{"compound": "LaLuO3", "space_group": "R-3c", "method": "GGA-PBE", "mean atomic volume [Å^3/atom]": 15}
{"compound": "Ti3B2N2", "space_group": "R-3m, rhombohedral", "method": "GGA-PBE", "mean atomic volume [Å^3/atom]": 9}
{"compound": "TaKCl6", "space_group": "P312, trigonal", "method": "r²SCAN", "mean atomic volume [Å^3/atom]": 32}
{"compound": "CrNaH4", "space_group": "C2/c, monoclinic", "method": "r²SCAN", "mean atomic volume [Å^3/atom]": 10}